First-principles data

Task: estimate the DFT-r2SCAN result for orthorhombic dimolybdenum carbide.
Answer: cell volume per atom 12.4 A^3/atom